Calculated properties

crystal	space group	functional	softest optical mode frequency at q = 0 (negative if unstable) [cm⁻¹]
YFe2BSi	I4mm	PET-OMat-S (machine-learned potential)	168.1